Computed values

Q: What does rev-vdW-DF2 give for Sb2Te2S (R-3m)?
A: The magnetic moment per atom is 0.00 μB/atom.

Q: What does r²SCAN give for TiNbN<sub>2</sub> (P4/mmm, tetragonal)?
A: The magnetic moment per atom is 0.00 μB/atom.